Simulation summary

a (110)-oriented ordered Mg0.4Cd0.6Te0.2S0.8 surface (No. 36) was studied in r²SCAN, where its specific surface energy equals 0.46 J/m2.
Within r2SCAN+rVV10, a (012)-oriented CuAlTeSe surface (No. 24) is found to have a specific surface energy of 0.56 J/m2.
a (012)-oriented NaBaPS4 surface (No. 11) was studied in r2SCAN+rVV10, where its specific surface energy equals 0.30 J/m2.
Within r²SCAN, the (01-12) surface of MgMnTi2O6 (R3) is found to have a specific surface energy of 1.26 J/m2.